First-principles data

GaSb in F-43m, recoiling Ga atom, bonded to 4 Sb, 144-atom cell at 0 K, kicked along [1 1 0.17], 28° from pointing at a bonded neighbour, on a line that passes 0.5 Å from the Ga atom 4.3 Å ahead by r²SCAN molecular dynamics (remark: not checked against measurements; from the kinematics of one head-on collision with a free atom) -> lowest Xe ion impact energy that can deliver the threshold recoil for any residual damage 12.6 eV, knock-on threshold Eth (incident electron energy, any stable defect) 284 keV